Calculated properties

Compound; Symmetry; System; Functional; Remark; Result; lab value
Ta-Al compound TaAl; -; (110) thin film, ≈12-Å-thick layer, film plane {100} in the underlying cubic frame; GGA-PBEsol; -; "cell parameter a 3.972 Å; unit-cell edge length b 4.160 Å; ⟨dNN⟩ 2.779 Å; thickness t measured between outermost atomic centres 9.950 Å"; -
potassium bismuth niobium oxide (K₂BiNbO₆); No. 225; W replacing Bi, 1/4 substitution; r2SCAN meta-GGA; -; "cell parameter a 8.181 Å; average of the 6 shortest interatomic distances from the doping site 1.963 Å; relative change in volume per atom 0.840 %"; -
Nb2Se3; P21/m; -; GGA-PBE; -; average DOS within approximately ±0.2 eV of the Fermi level 0.493 states/eV per atom; -
lithium iodide; No. 186; (101̄0)-oriented surface, 7.9 Å thick film; PBE+D2; -; EA 2.13 eV; LiI (Fm-3m): electron affinity = 1.4 eV
plumbous oxide; -; nanosheet; PBE+D3(BJ); -; valence band maximum below the vacuum level 4.78 eV; -
zirconium disulphide; No. 194; -; PBE+D3(BJ); -; formation enthalpy -1.50 eV atom⁻¹; ZrS2 (hexagonal, P-3m1): formation enthalpy = -577.4 kJ/mol (298 K)
lanthanum bismuth aluminum oxide (LaBiAl₂O₆); No. 121; (100)-oriented surface, 5.4 Å thick film; PET-MAD-S 1.6 (machine-learned potential); -; specific surface energy 1.20 J/m^2; -
Au-Ga-Al compound AuGaAl; No. 99; (110)-oriented surface, 8.6 Å thick film; GGA-PBEsol; doubtful; work function φ 4.70 eV; -
ordered InTe₀.₅Se₀.₅; No. 8; nanosheet, 1L nanosheet; HSE06@PBE; -; calculated band gap 2.07 eV; -
hafnium(III) nitride; No. 194; (101̄0)-oriented surface, 5.5 Å thick film; GGA-PBEsol; doubtful; average DOS within approximately ±0.2 eV of the Fermi level 0.292 states/eV per atom; -
zincblende Si₀.₅Ge₀.₅; -; -; HSE06 hybrid DFT; -; calculated band gap 1.16 eV; Si0.5Ge0.5 (alloy, amorphous): optical gap = 1.43 eV (film, hydrogenated a-Si,Ge:H, about 50 at.% Ge, magnetron sputtered, Tauc plot)
rocksalt zirconium(III) nitride; No. 225; neutral N vacancy defect, Zr-rich environment, 32 atoms per supercell; PET-MAD-S 1.6 (machine-learned potential); -; formation energy -0.97 eV; -
Fe-Co-Au compound Fe₂CoAu; No. 47; (110)-oriented surface, 4.3 Å thick film; EAM (force field); -; specific surface energy 1.45 J/m^2; -
SrCd; Pm-3m; -; GGA-PBEsol; -; average DOS within approximately ±0.4 eV of the Fermi level 0.717 states/eV per atom; -
half-Heusler lanthanum platinum bismuthide; -; -; GGA-PBE; -; largest normal-mode wavenumber at the simulation cell's Brillouin-zone center 141.4 1/cm; -
Au-In compound AuIn₄; No. 68; -; r2SCAN meta-GGA; -; average volume per atom 24.9 Å^3/atom; -